Calculated properties

Within r²SCAN, As-for-Si substitution at the (101) twin interface in MnP-type NiSi (site of lowest segregation energy, one solute atom per 1.01 nm²) is found to have a shortest As–Ni interatomic distance involving the solute of 2.28 Å, a shortest As–Si interatomic distance involving the solute of 2.77 Å, an As solute charge from Bader analysis of -0.08 e and a Voronoi cell volume of the As solute of 14.1 Å^3.